Calculated properties

Formula  Space group  System  Method  Remark  Result
MgY₂Se₄ spinel  -  neutral Se vacancy (V_Se), in the selenium-rich limit  r2SCAN+rVV10  -  defect formation energy 4.8 eV
stannite-type HgCu₂SiTe₄  -  Sm-for-Hg substitution (Sm_Hg), under the most favorable growth conditions for the defect  r2SCAN+rVV10 with HSE06 band edges  -  formation energy with Fermi level at valence band top (charge +1) 1.31 eV; formation energy with Fermi level at valence band top (charge 0) 2.15 eV
maricite-type VMgAgO₄(110) slab  -  O termination above O, from the bulk band edges  HSE06  -  electron affinity 4.0 eV
ZrO2  Pca21  Si on Zr's site  HSE06  -  transition level above valence band (-1/-2) 4.90 eV; transition level below conduction band (-1/-2) 0.61 eV
CoSeO₄·5H₂O(011) slab  P1̄  O (out of OH₂) termination above 2 H (out of OH₂) and H, from the bulk band edges  HSE06  -  electron affinity 2.8 eV
NiFeP₆(110) slab  C2/m  a half-occupied layer of P termination above 2 P  r2SCAN  -  mean surface energy 1.54 J/m²; mean tensile surface stress averaged over directions 0.1 N/m
inverse Heusler GaCoFe₂(111) slab  -  Fe termination above Co  r2SCAN  -  work function 4.2 eV
rhombohedral perovskite AlLaO₃  -  Sr–vacancy defect pair (Sr_La–V_La)  HSE06  Sr_La–v_La(0) has rearranged away from the named sites; the host may rearrange around Sr_La–v_La(0)  binding energy (positive if they attract) (Sr_La(-1) + v_La(+1) → Sr_La–v_La(0)) 1.00 eV
Al₂SrGeO₆  C2/c  Ga-for-Ge substitution (Ga_Ge)  r2SCAN with HSE06 band edges  further charges may be stable  unpaired electrons (charge 0) 1; unpaired electrons (charge -1) 0.00
zircon-type HfSiO₄  -  B–vacancy defect pair (B_Si–V_O)  r2SCAN  -  binding energy (positive if they attract) (B_Si(0) + v_O(+2) → B_Si–v_O(+2)) 2.13 eV; binding energy (positive if they attract) (B_Si(-1) + v_O(+2) → B_Si–v_O(+1)) 3.02 eV; binding energy (positive if they attract) (B_Si(-1) + v_O(+1) → B_Si–v_O(0)) 1.69 eV; binding energy (positive if they attract) (B_Si(-1) + v_O(0) → B_Si–v_O(-1)) -0.76 eV
Zn3WN4  Pmn21  N on W's site, in equilibrium with the phases into which the crystal would decompose  r2SCAN with HSE06 band edges  -  formation energy with Fermi level at valence band top (charge +3) 4.60 eV; formation energy with Fermi level at valence band top (charge +2) 5.79 eV; formation energy with Fermi level at valence band top (charge +1) 7.45 eV; formation energy with Fermi level at valence band top (charge 0) 9.57 eV; formation energy with Fermi level at valence band top (charge -1) 10.62 eV
PdGeSeS₂  C2/m  F-for-Se substitution (F_Se)  r2SCAN+rVV10 with HSE06 band edges  -  unpaired electrons (charge +1) 0.00; unpaired electrons (charge 0) 1; unpaired electrons (charge -1) 0.00
beta-Ga₂O₃  -  Ca–H defect pair (Ca_Ga–Hᵢ)  HSE06  -  transition level above valence band (+1/0) 0.48 eV; transition level below conduction band (+1/0) 3.71 eV
La2RuIr3P4  P-4m2  (112) surface, ending in Ir over P  r2SCAN  -  surface energy 1.2 J/m²
Al₄CON₂(102) slab  I4̄2m  Al₄CON₂ termination above Al₄CON₂  r2SCAN  -  surface energy 2.4 J/m²
Ir₂BaP₂(101) slab  I4/mmm  P termination above Ir  r2SCAN  -  surface energy 0.9 J/m²
Be₂SrN₂  I4/mcm  Sr self-interstitial (Srᵢ), under the most favorable growth conditions for the defect  r2SCAN with HSE06 band edges  -  formation energy with Fermi level in mid gap 3.91 eV
YGe(101) slab  I4₁/amd  Y termination above Ge and Y  r2SCAN  -  surface energy 1.3 J/m²
GaMg2CuSe4  No. 121  holmium replacing copper, growth conditions most conducive to defect formation  r2SCAN with HSE06 band edges  further charges may be stable  formation energy with Fermi level in mid gap 1.96 eV
Al₁₄Ca₁₁O₃₂  C2  O vacancy (V_O), 4c site (0.22, 0.3, 0.63)  DD-RSH-CAM  further charges may be stable  transition level above valence band (+2/+1) 4.18 eV; transition level below conduction band (+2/+1) 3.20 eV; transition level above valence band (+1/0) 4.99 eV; transition level below conduction band (+1/0) 2.38 eV
Bi₂Ge₃Te₆  R3̄m  -  r2SCAN+rVV10  -  exfoliation energy 19.5 meV/Å²; exfoliation energy 28 meV/atom; layer ionisation energy 5.02 eV; layer electron affinity 4.18 eV
ZnTbCsSe₃  Cmcm  Se vacancy (V_Se), at (0, 0.38, 0.56), Wyckoff 8f  r2SCAN+rVV10 with HSE06 band edges  further charges may be stable; 4f levels left out  transition level above valence band (+2/+1) 1.13 eV; transition level below conduction band (+2/+1) 1.86 eV; transition level above valence band (+1/0) 1.23 eV; transition level below conduction band (+1/0) 1.76 eV
CuInSeS  I212121  (110) surface, ending in S over CuIn and, on the other side, ending in Se over CuIn  r2SCAN  -  mean surface energy 0.46 J/m²; mean tensile surface stress averaged over directions 0.1 N/m
BaZnBO₃F  P6̄  Fe-for-Zn substitution (Fe_Zn)  r2SCAN with HSE06 band edges  -  transition level above valence band (+1/0) 3.00 eV; transition level below conduction band (+1/0) 2.47 eV
ScVO2(SeO3)2  P21/c  (010) surface, ending in O over Sc, from the bulk band edges  HSE06  -  electron affinity 3.6 eV
ZnCdS₂(001) slab  P4̄m2  a half-occupied layer of Zn termination above S, from the bulk band edges  r2SCAN  -  electron affinity 4.0 eV
Co3Ga4  R-3m  (0001) surface, ending in Ga over Co  r2SCAN  -  moment within spheres of topmost atoms (Co) 0.88 μB
BeAg₂GeS₄  I4̄  -  r2SCAN with HSE06 band edges  -  p type limit above valence band 0.27 eV; n type limit below conduction band 0.98 eV
Heusler SnTiRu₂  -  Sb-for-Sn substitution (Sb_Sn), under the most favorable growth conditions for the defect  r2SCAN with HSE06 band edges  further charges may be stable  formation energy with Fermi level at valence band top (charge +1) -0.05 eV; formation energy with Fermi level at valence band top (charge 0) 0.61 eV
Ir₂CaP₂(101̄0) slab  P3₂21  P termination above Ir, from the bulk band edges  HSE06  -  electron affinity 4.3 eV
ZrHfO₄  Pc  Ta–vacancy defect pair (Ta_Hf–V_O), alloy with ordered site occupancy  r2SCAN  -  binding energy (positive if they attract) (Ta_Hf(+1) + v_O(+2) → Ta_Hf–v_O(+3)) -0.05 eV; binding energy (positive if they attract) (Ta_Hf(+1) + v_O(0) → Ta_Hf–v_O(+1)) 0.46 eV; binding energy (positive if they attract) (Ta_Hf(0) + v_O(0) → Ta_Hf–v_O(0)) 0.66 eV; binding energy (positive if they attract) (Ta_Hf(-1) + v_O(0) → Ta_Hf–v_O(-1)) 0.82 eV; binding energy (positive if they attract) (Ta_Hf(-1) + v_O(-1) → Ta_Hf–v_O(-2)) 1.03 eV
YF₃  P6₃/m  La-for-Y substitution (La_Y)  r2SCAN with HSE06 band edges  -  unpaired electrons (charge 0) 0.00; unpaired electrons (charge -1) 1